First-principles data

Compound  Space group  System  Method  Remark  Result  expt.
ordered Ge0.5Si0.5O2(010) surface  Cmmm, #65  9.2 Å film  GGA-PBE  -  electron affinity 5.99 eV  -
ordered Mg0.5Zn0.5O(11-20) surface  P3m1, #156  9.8 Å film  GGA-PBEsol  -  surface energy 1.23 J/m²  -
TiHfCN  I-4m2, #119  substitutional Mo on the Ti site, 1 in 8  r²SCAN  -  lattice constant a 4.447 Å; lattice constant c 8.927 Å; mean distance from the doped site to its 6 nearest neighbours 2.270 Å; change in volume per atom 0.069 %  -
MnP-type MoAs(001) surface  -  12.8 Å film  GGA-PBEsol  -  work function 4.66 eV  -
In2AlN3  P3m1, #156  substitutional Ge on the N site (next to 4 In), 8.33% Ge  GGA-PBEsol  -  calculated gap between filled and empty levels 0.000 eV  -
Sr2CuO2I2  -  2D slab  GGA-PBEsol  -  density of states within about 0.4 eV of the Fermi level 0.205 states/eV per atom  -
In2GaAl2P5  Cm  -  GGA-PBEsol  -  mean electron effective mass 0.13 electron masses  -
In3P2As(100) surface  I4/mmm, #139  3.9 Å film  r²SCAN  -  work function 4.66 eV  -
ordered BaZr0.5Ti0.5O3  Fm-3m, #225  -  DFT-LDA  -  lattice constant a 8.104 Å  -
SrZn2AsSb  P3m1, #156  -  MACE-MPA-0 (machine-learned potential)  without LO-TO splitting  highest zone-center phonon frequency 166 cm⁻¹  -
2H-BaCoO3  P63/mmc, #194  substitutional Sr on the Ba site, 25% Sr  r²SCAN  -  lattice constant a 5.599 Å; lattice constant c 4.697 Å; mean distance from the doped site to its 12 nearest neighbours 2.864 Å; change in volume per atom -2.197 %  -
PdPtTe2  R3m, #160  neutral Pd on the Pt site, 28-atom cell, from the pure elements  DFT-LDA  doubtful: it includes the strain energy of another functional's geometry  formation energy -0.10 eV  -
PtAs2(001) surface  C2/m, #12  16.6 Å film  optB88-vdW  -  density of states within about 0.2 eV of the Fermi level 0.410 states/eV per atom  -
Mo2Ni3P(10-10) surface  P63/mmc, #194  12.2 Å film  DFT-LDA  -  calculated band gap 0.00 eV  -
MgGeN2(11-20) surface  P3m1, #156  8.0 Å film  HSE06@PBE  -  electron affinity 3.75 eV  -
NiZnSe2  R-3m, #166  -  GGA-PBE  -  lowest optical phonon at the zone centre (negative if imaginary) 63.76 cm⁻¹  -
InAl2P2As  P3m1, #156  substitutional Se on the P site (next to 1 Al and 3 In), 1 in 8  mBJ  doubtful  net spin moment of the cell 0.333 μB; largest spin moment on one atom 0.010 μB  -
ordered PtGe0.125Si0.875  Pm, #6  -  GGA-PBEsol  -  formation energy -0.71 eV per atom  -
Nb4CrN5  I4/mmm  -  SevenNet-0 (machine-learned potential)  not the ground state  volume 10.8 Å³ per atom  -
ordered Sc0.75Al0.25N  C2/m, #12  neutral Al on the Sc site (site 1 of 2), 32-atom cell, from the pure elements  SevenNet-l3i5 (machine-learned potential)  -  formation energy 1.85 eV  -
W2MoS6  -  2D slab  DFT-LDA  -  electron affinity 4.31 eV  -
CoNiGeSi  Pmc21, #26  -  RPBE  -  density of states within about 0.2 eV of the Fermi level 0.331 states/eV per atom  -
Al5GaPAs2Sb3  Pm, #6  -  GGA-PBE  -  mean distance from Ga to its 4 nearest neighbours 2.540 Å; mean distance from Al to its 4 nearest neighbours 2.584 Å  -
tetragonal HfO2(100) surface  -  16.2 Å film  rev-vdW-DF2  -  calculated band gap 3.56 eV  bulk HfO2 (phase not stated): band gap = 5.68 eV
ordered Hf0.25Ti0.75O2  Immm, #71  neutral Hf on the Ti site (site 2 of 2), 36-atom cell, from the pure elements  revPBE  doubtful: it includes the strain energy of another functional's geometry  formation energy -1.02 eV  -
Cu2ZnSnS4  I-4  Ga substituting for Sn, 1 in 4  GGA-PBE  -  substitution energy -0.69 eV  -
CoNiB(010) surface  Ima2, #46  7.4 Å film  GGA-PBEsol  -  work function 4.43 eV  -
Sn2SSe3  P21/m  -  PET-OMAD-S+D3(BJ) (machine-learned potential)  doubtful: it relaxed to a cell whose proportions differ from the given one's by over 8%  shear modulus (Hill average) 21.23 GPa; Young's modulus (Hill average) 54.88 GPa; Poisson's ratio (Hill average) 0.293  -
rhombohedral Bi2Te3  R-3m  sheet, 1 layer  r2SCAN+D3(BJ)  -  electron affinity 4.31 eV  Bi2Te3 (R-3m): electron affinity = 5.2 eV
TaMoC2  P-6m2  Nb substituting for Ta, 25% Nb  GGA-PBEsol  -  density of states within about 0.4 eV of the Fermi level 0.491 states/eV per atom  -
GaAl2P3  P3m1  (11-20) surface, 5.8 Å film  DFT-LDA  -  mean distance to the nearest neighbour 2.321 Å; distance between the film's outermost nuclei 4.221 Å; shortest distance between two atoms 2.298 Å  -
Ti5CN4  C2/m, #12  neutral N vacancy defect (site 1 of 2), 30-atom cell  GGA-PBEsol  -  density of states within about 0.4 eV of the Fermi level 0.366 states/eV per atom  -